{"compound": "Ba2FeUO6", "space_group": "Fm-3m", "method": "derived from the RPA on the spins' coupling (on r2SCAN+U's orbitals)", "remark": "too small to rank the orders", "RPA energy of the ferromagnetic state relative to the most stable antiparallel order [meV per magnetic atom]": -5}